Compound; Symmetry; Theory; Result
SnNiO3; #148; r2SCAN+U; "square root of the c-axis mean-square displacement (MSD) of Ni at 298 K 0.066 Å; root-mean-square displacement of nickel perpendicular to the c axis at 298 K 0.065 Å; square root of the c-axis mean-square displacement (MSD) of Sn at 298 K 0.061 Å; root-mean-square displacement of tin perpendicular to the c axis at 298 K 0.055 Å; square root of the c-axis mean-square displacement (MSD) of O at 298 K 0.073 Å; root-mean-square displacement of oxygen perpendicular to the c axis at 298 K 0.068 Å"
calcite-type FeBO3; R-3c; r2SCAN+U; "square root of the c-axis mean-square displacement (MSD) of Fe at 298 K 0.063 Å; root-mean-square displacement of iron perpendicular to the c axis at 298 K 0.060 Å; square root of the c-axis mean-square displacement (MSD) of B at 298 K 0.071 Å; root-mean-square displacement of boron perpendicular to the c axis at 298 K 0.060 Å; square root of the c-axis mean-square displacement (MSD) of O at 298 K 0.078 Å; root-mean-square displacement of oxygen perpendicular to the c axis at 298 K 0.063 Å"
Fe2La2S5; #36; r2SCAN; "RMS atomic displacement (S, a axis, 298 K) 0.096 Å; rms displacement of S along the b axis at 298 K 0.091 Å; square root of the c-axis mean-square displacement (MSD) of S at 298 K 0.095 Å"
AgP15; P-1; r2SCAN+rVV10; "RMS atomic displacement (Ag, a axis, 298 K) 0.157 Å; rms displacement of Ag along the b axis at 298 K 0.143 Å; square root of the c-axis mean-square displacement (MSD) of Ag at 298 K 0.143 Å; RMS atomic displacement (P, a axis, 298 K) 0.111 Å; rms displacement of P along the b axis at 298 K 0.102 Å; square root of the c-axis mean-square displacement (MSD) of P at 298 K 0.118 Å"